First-principles data

| crystal | space group | system | method | result | expt. |
|---|---|---|---|---|---|
| cobalt chromium sulfide CoCrS3 | P2_1/m, no. 11 | 600 K | r²SCAN | phononic part of the thermal conductivity 5.6 W m-1 K-1; lattice thermal conductivity without isotope scattering 5.6 W m-1 K-1; polycrystalline lattice thermal conductivity (100 nm grain size) 4.1 W m-1 K-1; lattice component of thermal diffusivity 2.3 mm²/s; isochoric heat capacity per unit volume 2.45 MJ/(m³ K); specific-heat-weighted anharmonic phonon linewidth in percent of frequency 1.7 | - |
| C10H12O14Y2 | P-1, no. 2 | - | r2SCAN+rVV10 | phonon cut-off frequency ν_max 3505 cm^-1; highest longitudinal-optic mode frequency at the Brillouin zone centre 3505 cm^-1; mean vibrational frequency 959 cm^-1; Debye temperature ΘD based on the mean phonon frequency ⟨ω⟩ 1840 K; widest phononic band gap 1319 cm^-1; zero-point vibrational energy 178.4 meV/atom | - |
| aragonite CaCO3 | Pnma | - | r²SCAN | ion-clamped dielectric constant 2.76; vibrational part of the static dielectric constant 6.33; real part of the refractive index 1.66; optical birefringence 0.159; below-gap reflectance 0.062; clamped-ion polarisability 4.95 Å³ per formula unit | refractive index 1.63 (aragonite, at 589 nm, single value), size of the birefringence 0.156 (aragonite, at 589 nm); CaCO3 (calcite, R-3c): electronic permittivity 2.182 (along c, extrapolated from visible refractive index, refractive index dispersion) |
| RbVBr3 | P63/mmc | - | r2SCAN+U+rVV10 and HSE06 | position of the strongest infrared absorption band 212 cm^-1; integrated molar absorption coefficient of the strongest IR band 120 km/mol; total IR intensity 316 km/mol; maximum polar LO phonon wavenumber 261 cm^-1 | - |